[PBEsol] monoclinic TlAuCdS2 (P2/c, monoclinic), in the TlAgCdS2 lattice: average nearest-neighbour interatomic distance = 2.531 Å, mean Au-site bond distance (CN = 2) = 2.307 Å